Simulation summary

HSE06 on r²SCAN geometries gives an O atom (bonded to 2 In, 1 Ga and 1 Zn; 2.95 Å from the defect) at an O vacancy holding two H (charge +2; as one H on metal and a hydroxyl; the missing O was bonded to 2 In, 1 Ga and 1 Zn; nearest metals In at 2.2 Å, Zn at 2.2 Å, In at 2.3 Å, Ga at 2.3 Å and In at 3.4 Å) in amorphous In-Ga-Zn oxide (In:Ga:Zn = 5:1:3) (remark: such values missed their lab check; a learned potential made the glass) a nuclear quadrupole coupling constant C_Q of ¹⁷O of -2.27 MHz. HSE06 on r²SCAN geometries gives an O atom (bonded to 3 Ga at 1.82 to 1.88 Å) in amorphous In-Ga-O with In:Ga = 1:1 (pristine structure from quench run 8) (remark: such values missed their lab check; a learned potential made the glass) a nuclear quadrupole coupling constant C_Q of ¹⁷O of 5.60 MHz. LAK on r²SCAN geometries gives an O atom (bonded to 2 Ga and 1 Zn; 2.89 Å from the defect) at interstitial H (charge +1; as a hydroxyl; nearest metals Ga at 2.4 Å, Ga at 2.5 Å, Ga at 2.6 Å, Zn at 2.9 Å and Zn at 3.1 Å) in amorphous Ga-Zn-O with Ga:Zn = 1:1 (remark: such values missed their lab check; a learned potential made the glass; includes a lasting rearrangement of the glass) a nuclear quadrupole coupling constant C_Q of ¹⁷O of 5.33 MHz. DFT-r2SCAN predicts that an O atom (bonded to 3 In and 1 Zn; 3.84 Å from the defect) at an O vacancy with one H 3.6 Å away (charge -1; as H on metal; the missing O was bonded to 3 In and 1 Ga; the metals nearest to the vacant site are Zn at 1.5 Å, Ga at 1.6 Å, In at 2.5 Å, Zn at 2.8 Å and Zn at 3.5 Å) in amorphous 3:1:2 indium-gallium-zinc oxide (remark: such values missed their lab check; a learned potential made the glass; it may ionize in a larger cell; metals trap two of the electrons, and in HSE06 such forms are almost never as stable as charge +1) has a nuclear quadrupole coupling constant C_Q of ¹⁷O of 2.20 MHz and an asymmetry ηQ of the quadrupole coupling tensor of 0.75. HSE06 on r²SCAN geometries predicts that an O atom (bonded to 3 Ga at 1.86 to 1.88 Å) (the 3rd highest in coupling of 3 such) in amorphous In-Ga-O with In:Ga = 1:5 (pristine structure from quench run 4) (remark: such values missed their lab check; a learned potential made the glass) has a nuclear quadrupole coupling constant C_Q of ¹⁷O of 5.56 MHz. HSE06 on r²SCAN geometries gives an O atom (bonded to 1 In and 3 Zn; 3.54 Å from the defect) at an O vacancy holding one H (charge -1; as H on metal; the missing O was bonded to 1 In and 3 Zn; nearest metals In at 1.5 Å, Zn at 1.8 Å, Zn at 1.9 Å, Zn at 2.2 Å and In at 3.3 Å) in amorphous In-Zn-O with In:Zn = 1:3 (remark: such values missed their lab check; a learned potential made the glass; it may ionize in a larger cell; metals trap two of the electrons, and in HSE06 such forms are almost never as stable as charge +1) a nuclear quadrupole coupling constant C_Q of ¹⁷O of -1.63 MHz. LAK on r²SCAN geometries gives an O atom (bonded to 1 Ga and 2 Zn; 2.53 Å from the defect) at an O vacancy (charge 0; the missing O was bonded to 2 Ga and 1 Zn; nearest metals Ga at 1.4 Å, Ga at 1.7 Å, Zn at 2.3 Å, Ga at 3.1 Å and Ga at 3.1 Å) in amorphous Ga-Zn-O with Ga:Zn = 2:1 (remark: such values missed their lab check; a learned potential made the glass) a nuclear quadrupole coupling constant C_Q of ¹⁷O of 3.65 MHz. HSE06 on r²SCAN geometries gives an O atom (bonded to 1 In and 3 Zn at 1.89 to 2.12 Å) in amorphous In-Zn-O with In:Zn = 1:2 (pristine structure from quench run 7) (remark: such values missed their lab check; a learned potential made the glass) a nuclear quadrupole coupling constant C_Q of ¹⁷O of -1.13 MHz.